Formula  Case  Method  Remark  Result
polar orthorhombic (Pca2_1) Hf$_{0.5}$Zr$_{0.5}$O$_2$, Ge on 6.25% of cation sites, uncompensated O vacancies on 3.12% of O sites  fully relaxed, single Hf$_{15}$Zr$_{15}$Ge$_2$O$_{62}$ SQS  r2SCAN+rVV10  -  mean Bader charge of Ge 1.34 e; mean Bader charge of Hf 2.72 e; mean Bader charge of Zr 2.69 e; mean Bader charge of O -1.35 e
monoclinic (P21/c) ZrO2 with Ge on 6.25% of the cation sites  clamped to the polar phase's (001) plane at 0% biaxial strain, in its own lowest orientation, one quasi-random Zr30Ge2O64 cell  r2SCAN+rVV10  -  mean Bader charge of Ge 2.51 e; mean Bader charge of Zr 2.68 e; mean Bader charge of O -1.33 e
monoclinic (P21/c) ZrO2 with Ge on 9.38% of the cation sites  stress-free, one quasi-random Zr29Ge3O64 cell  r2SCAN+rVV10  -  mean Bader charge of Ge 2.52 e; mean Bader charge of Zr 2.68 e; mean Bader charge of O -1.33 e
antipolar orthorhombic (Pbca) ZrO2 with Ge on 12.5% of the cation sites, with the dopants clustered on neighbouring sites  fully relaxed Zr$_{28}$Ge$_4$O$_{64}$ supercell  r2SCAN+rVV10  -  mean Bader charge of Ge 2.50 e; mean Bader charge of Zr 2.69 e; mean Bader charge of O -1.33 e
Ge-substituted Pca2₁ Hf$_{0.5}$Zr$_{0.5}$O$_2$, 6.25% of cation sites  (001) thin film under +1% biaxial strain, one quasirandom Hf$_{15}$Zr$_{15}$Ge$_2$O$_{64}$ supercell  r2SCAN+rVV10  -  mean Bader charge of Ge 2.51 e; mean Bader charge of Hf 2.73 e; mean Bader charge of Zr 2.69 e; mean Bader charge of O -1.35 e
Ge-doped monoclinic Hf$_{0.5}$Zr$_{0.5}$O$_2$ (P21/c) with 25% of cation sites substituted  fully relaxed, single Hf$_{12}$Zr$_{12}$Ge$_8$O$_{64}$ SQS  r2SCAN+rVV10  the monoclinic phase is strongly distorted  mean Bader charge of Ge 2.53 e; mean Bader charge of Hf 2.72 e; mean Bader charge of Zr 2.69 e; mean Bader charge of O -1.33 e
polar orthorhombic (Pca21) ZrO2 with Ge on 3.12% of the cation sites and Ti on 3.12% of the cation sites  stress-free, one quasi-random Zr30GeTiO64 cell  r2SCAN+rVV10  -  mean Bader charge of Ge 2.51 e; mean Bader charge of Zr 2.69 e; mean Bader charge of Ti 2.36 e; mean Bader charge of O -1.34 e
Ge,Ti-codoped polar orthorhombic Hf$_{0.5}$Zr$_{0.5}$O$_2$ (Pca2₁) with 6.25% Ge and 6.25% Ti on the cation sites  fully relaxed, single Hf$_{14}$Zr$_{14}$Ge$_2$Ti$_2$O$_{64}$ SQS  r2SCAN+rVV10  -  mean Bader charge of Ge 2.52 e; mean Bader charge of Hf 2.73 e; mean Bader charge of Zr 2.69 e; mean Bader charge of Ti 2.36 e; mean Bader charge of O -1.34 e